Simulation summary

Formula & Space group & System & Method & Remark & Result \\
\hline
C at the Σ11 (113)[1$\bar{1}$0] STGB of Ir (fcc) & - & areal solute density 1.17 atoms/nm² & RPBE & the same calculation in r2SCAN missed its lab check & minimum segregation energy over all sites, relative to the most stable bulk Ir site (negative if bound) -0.50 eV \\
SiH$_{4}$ on β-Si$_{3}$N$_{4}$(0001) (6.0 Cl/nm², 6.0 NH/nm²) & - & coverage 0.67 × 10¹⁴ cm⁻², molecular state & r2SCAN+rVV10 & - & adsorbate charge state from Bader charge analysis (net charge, electron gain negative) 0.01 e; change in vacuum level on adsorption -0.01 eV \\
amorphous Ga2O3 & - & one H2 molecule, at one cell's bottleneck, in a ring of 5 Ga and 5 O atoms, centred 1.58 Å from the nearest atom of the undisturbed glass, closest contact H to O 1.95 Å & PBE0-D3(BJ) on r2SCAN+rVV10 geometries & not checked against measurements; a learned potential made the glass; bonds of the glass change; for the intact gas, which may also react with the glass & activation energy of permeability (peak of the lowest-barrier path across the glass, gas-phase reference) 1.66 eV; migration energy E$_{m}$ (deepest site to the peak of the lowest-barrier path across the glass) 1.80 eV \\
surface decomposition of C$_{2}$H$_{5}$* to C$_{2}$H$_{4}$* + H* on the Si termination of CoSi$_{2}$(111) & - & - & optB88-vdW//rev-vdW-DF2 & the same calculation in rev-vdW-DF2 missed its lab check; the barrier may be too low, as DFT didn't follow the whole path & activation energy from the adsorbed reactant 1.40 eV \\
Ru-site Na in amorphous Ru$_{50}$Ta$_{50}$ & - & average over sites & RPBE on r2SCAN geometries & the same calculation in r2SCAN missed its lab check; a learned potential made the glass; only 1 site gave a value; sites were chosen for an easy hop of the host's atom & vacancy-hop activation energy relative to Ru self-diffusion (migration barrier difference minus binding energy) -1.21 eV \\
a-SiOₓ (x = 1.75, Si$_{40}$O$_{70}$ model) & - & reaction Si-O + NH3 → Si-NH2 + H-O of one molecule with one Si-O bond, for one 1.63 Å Si–O bond selected for low product energy, attacked Si coordinated by 4 O, leaving O by 2 Si, Si–O–Si angle 139° & r2SCAN on r2SCAN+rVV10 geometries & not checked against measurements; the glass is a bond-switching model & pre-reactive complex energy relative to the separated reactants (free molecule and empty glass) -0.19 eV \\
Σ41 (443)[1-10] symmetric tilt grain boundary in diamond-cubic Si & - & - & r2SCAN meta-GGA & not checked against measurements & grain boundary energy per unit area 0.480 J/m²; V$_{exc}$/A 0.16 angstrom \\
reaction InF(NH$_{2}$)$_{2}$⁺(g) → InF(NH$_{2}$)(g) + NH$_{2}$⁺(g) & - & - & ωB97M-V//ωB97X-D3(BJ) & not checked against measurements & ΔE of dissociation at 0 K 5.05 eV \\
the reaction CH2C* → CH2* + C* on W(110) & - & - & rev-vdW-DF2 & - & breaking C–C bond length in the transition state 2.00 angstrom; magnitude of the TS imaginary frequency with the slab atoms held fixed 471 cm-1; net Bader charge of the adsorbate at the transition state -1.53 e; ΔZPE‡ (forward) -0.08 eV \\
reaction Mo(N(CH3)2)2* + H* → Mo(N(CH3)2)* + HN(CH3)2* on Mo(111) & - & - & harmonic transition-state theory on rev-vdW-DF2 & this method missed its lab check on barriers; a lower minimum lies just before the saddle & log10 of the forward rate coefficient in s⁻¹ per surface site at 200 °C, for unit coverages of the reactants -1.2; log10 of the forward rate coefficient in s⁻¹ per surface site at 300 °C, for unit coverages of the reactants 1.5; log10 of the forward rate coefficient in s⁻¹ per surface site at 400 °C, for unit coverages of the reactants 3.4 \\
Ru at the Σ5 (310)[001] symmetric tilt grain boundary in fcc Cu & - & 1.24 solute atoms per nm² & r2SCAN meta-GGA & this method missed its lab check & minimum segregation energy over all sites, relative to the most stable bulk Cu site (negative if bound) -0.28 eV \\
hydroxyl-covered α-Al$_{2}$O$_{3}$(0001) surface bearing 15.3 bridging OH groups nm⁻² & - & reaction O-H* + SiH2Cl2 → O-SiH2Cl* + HCl (first ligand exchange), 1.37 nm² simulation cell & rev-vdW-DF2//r2SCAN+rVV10 & not checked against measurements & binding energy before reaction (negative if bound) -0.52 eV; reaction energy ΔE, separated reactants → separated products 0.10 eV; E$_{rxn}$ at the most stable site found (separated products vs. separated reactants) -0.38 eV; energy of reaction from isolated reactants to adsorbed products, before any product desorbs -0.23 eV; energy cost of desorbing the gaseous product from the surface 0.33 eV \\
reaction Ru(PhEt)(chd)* → Ru(chd)* + PhEt* on Ru(0001) precovered with 0.6 PhEt per nm² & - & 1.59 nm² cell, PhEt: ethylbenzene, chd: 1,3-cyclohexadiene & r2SCAN+rVV10//rev-vdW-DF2 & the same calculation in rev-vdW-DF2 missed its lab check on clean surfaces' barriers; DFT didn't follow the whole path & activation energy from the adsorbed reactant 1.04 eV \\
methylated silica glass (SiCOH) with three Si atoms per methyl group (simulation cell Si$_{30}$C$_{10}$O$_{55}$H$_{30}$) & - & one HCl molecule, energetically preferred site in one glass model, centered 2.44 Å from the nearest atom of the unperturbed network, closest approach H–O at 1.92 Å, guest at rest & r2SCAN+rVV10 & the glass is a bond-switching model & highest harmonic eigenfrequency of the guest with the glass immobilised 2670 cm-1; 2nd highest harmonic normal-mode frequency of the gas species with the glass network fixed 510 cm-1; 3rd largest harmonic wavenumber of the guest species with the host immobilized 390 cm-1; 4th highest harmonic eigenfrequency of the guest with the glass immobilised 90 cm-1; 5th highest harmonic eigenfrequency of the guest with the glass immobilised 80 cm-1 \\
nickel monoaluminide & Pm$\bar{3}$m & stretched along [100] with all other stress components relaxed to a constant 8 GPa hydrostatic pressure, stress and strain in excess of their hydrostatic values & r2SCAN meta-GGA & - & deformation enthalpy at 30% elongation 193.9 meV atom⁻¹; deformation enthalpy at 32.5% elongation 228.7 meV atom⁻¹; deformation enthalpy at 35% elongation 268.6 meV atom⁻¹; deformation enthalpy at 37.5% elongation 314.1 meV atom⁻¹ \\
rearranged form of amorphous HfO2 with F, after adsorbing 5.0 HF per nm² & - & removal of one surface atom as H2O(g), 1.20 nm² cell & RPBE//r2SCAN+rVV10 & not checked against measurements; a rebuilt layer, which a real surface needn't reach; an upper bound; one patch of a glass that a learned potential made & E$_{removal}$ (easiest site found, any ligands from the surface) 0.28 eV \\